formula	theory	remark	Cahill-Pohl minimum thermal conductivity at 300 K [W/(m K)]	Cahill-Pohl minimum thermal conductivity at high temperature [W/(m K)]	longitudinal speed of sound [km/s]	transverse speed of sound [km/s]
melt-quenched amorphous As34Ge29S37	r²SCAN+rVV10	a learned potential made the glass; its conductivities tend to be high	0.41	0.42	3.04	1.73